At the G0W0@r2SCAN level, 1T-MoS2 in P-3m1, #164 shows a G0W0 quasiparticle lifetime of holes 2 eV below the Fermi level of 5.3 fs and an inelastic scattering length of holes at 2 eV in the G0W0 approximation of 2.8 nm.